Formula	Space group	Case	Functional	Remark	Result	observed
Cs3KHf4Te8	R3m	-	PET-OMat-S (machine-learned potential)	-	bulk modulus 31 GPa	-
Sr2Pt3Zn4In	C222	Cd substituting for Zn (site 1 of 3), 1 in 12	HSE06	-	density of states within about 0.4 eV of the Fermi level 0.318 states/eV per atom	-
Zr3MoRh2	P4/mmm	Ti substituting for Zr (14-fold site), 1 in 12	r2SCAN	-	density of states within about 0.4 eV of the Fermi level 0.643 states/eV per atom	-
Ti3Pd3Ge2Si	P-62m	-	r2SCAN	-	lattice constant a 6.564 Å; lattice constant c 3.678 Å; density 7.698 g/cm³; mean distance to the nearest neighbour 2.551 Å; mean distance from Pd to its 4 nearest neighbours 2.486 Å	-
alpha-gallium sesquioxide	R-3c	Pt substitutional on Ga (PtGa), 1 in 16	TASK	-	net spin moment of the cell 1 μB; largest spin moment on one atom 0.653 μB	-
zircon-type lutetium vanadate	-	Pb substitutional on Lu (Pb_Lu), 1 in 6	HSE06	doubtful: it includes the strain energy of another functional's geometry	substitution energy 8.85 eV	-
Y2Pt2Bi	P4/mbm	neutral Y-on-Pt antisite (YPt), 30-atom cell	r2SCAN	-	mean outward shift of the defect site's first shell of neighbours 0.205 Å; largest shift of a host atom 0.526 Å	-
Mg2Pd3Sb (11-20)	P-3m1	4.5 Å film	HSE06	-	computed band gap 0.00 eV	-
anatase titanium(IV) oxide (101)	I41/amd	3.5 Å film	r2SCAN+D3(BJ)-ATM	-	electron affinity 4.65 eV	TiO2 (anatase, I41/amd): electron affinity 3.9 eV
perovskite LiEuH3	-	Cu substitutional on Li (CuLi), 1 in 7	HSE06	-	density of states within about 0.4 eV of the Fermi level 0.003 states/eV per atom; net spin moment of the cell 49 μB; largest spin moment on one atom 6.867 μB	-
Na4InBr5 (100)	I4/m	9.6 Å film	HSE06	-	computed smallest direct gap 3.989 eV	-
HfV2P	Cmcm	neutral vanadium monovacancy (v_V), 24-atom cell, from the pure elements	HSE06	doubtful: it includes the strain energy of another functional's geometry	formation energy 3.40 eV	-
triiron aluminide (Fe3Al)	P4/mmm	Co substitutional on Fe (CoFe) (next to 4 Al and 10 Fe), 1 in 24	SevenNet-l3i5 (machine-learned potential)	-	substitution energy -0.36 eV	-
MgPd4Sn2 (0001)	R-3m	14.5 Å film	HSE06	-	work function 4.34 eV	-
Mg3Pd12Al	P4/mmm	neutral Mg-on-Pd antisite (MgPd) (site 5 of 5), 32-atom cell, from the pure elements	r2SCAN	-	formation energy -1.01 eV	-
Sr6RhPt	P-31c	Al substitutional on Pt (AlPt), 1 in 4	LDA	-	density of states within about 0.4 eV of the Fermi level 0.702 states/eV per atom	-
BaPdZnSb2	Cmme	P substitutional on Sb (PSb) (4-fold site), 1 in 12	r2SCAN	-	density of states within about 0.4 eV of the Fermi level 0.278 states/eV per atom	-
BaAg2Sn2	I4/mmm	Ca substitutional on Ba (CaBa), 1 in 5	PET-MAD-S 1.6 (machine-learned potential)	-	substitution energy 0.83 eV	-
NiCu3Ru5	Imm2	-	PET-OMat-S (machine-learned potential)	-	shear modulus (Hill average) 98.65 GPa; Young's modulus (Hill average) 256.9 GPa; highest zone-centre vibration of the computed cell 245.4 cm⁻¹; energy of mixing from NiCu8 and NiRu8 in the I4/mmm structure 109.5 meV/atom; Poisson's ratio (Hill average) 0.302; longitudinal speed of sound in a polycrystal 5.683 km/s	-
YRu2GeSi (100)	I4mm	8.3 Å film	PBEsol	-	work function 4.47 eV	-
InGa5As3Sb3	Pmm2	neutral Sb monovacancy (VSb) (site 3 of 3), 24-atom cell	r2SCAN	-	mean outward shift of the defect site's first shell of neighbours -0.271 Å; largest shift of a host atom 1.096 Å	-
LaTi2FeO6	R3	neutral Fe monovacancy (VFe), 40-atom cell, from the pure elements	PBEsol	-	formation energy -1.84 eV	-
Mg8Bi	I4/mmm	(101) surface, 12.1 Å film	HSE06	-	work function 3.51 eV	-
delta-Pd2Al3	P-3m1	As substitutional on Al (AsAl) (11-fold site), 1 in 27	PBEsol	-	substitution energy 1.12 eV	-
AuCu4	I4/m	(110) surface, 16.5 Å film	PBEsol	-	work function 4.42 eV	-
Hf5IrGa2	Fmmm	neutral Hf vacancy (4-fold site), 32-atom cell	r2SCAN	-	mean outward shift of the defect site's first shell of neighbours -0.106 Å; largest shift of a host atom 0.129 Å	-
TiMnFePt	F-43m	-	PET-OMat-S (machine-learned potential)	-	shear modulus (Hill average) 49.30 GPa; Young's modulus (Hill average) 133.7 GPa; elastic constant C11 184.0 GPa; elastic constant C12 139.6 GPa; elastic constant C44 83.44 GPa; Poisson's ratio (Hill average) 0.356	-
Cd2Hg2SeTe3	Amm2	Sb substituting for Te (site 2 of 2), 1 in 12	r2SCAN	-	lattice constant a 4.543 Å; lattice constant b 9.147 Å; lattice constant c 12.97 Å; mean distance from the doped site to its 4 nearest neighbours 2.731 Å; change in volume per atom -0.264 %	-
CaMg5Se6	C2/m	neutral Se interstitial, 36-atom cell	r2SCAN	-	largest shift of a host atom 1.898 Å	-
TaV2Pt	Ama2	-	AM05	doubtful: it includes the strain energy of another functional's geometry	formation energy -0.41 eV per atom	-
Cr8Ru5	R-3m	(10-11) surface, 7.9 Å film	r2SCAN	-	density of states within about 0.2 eV of the Fermi level 1.096 states/eV per atom	-
Ca2MoO5	I4mm	-	r2SCAN+rVV10	-	median energy of the optical transitions 7.746 eV	-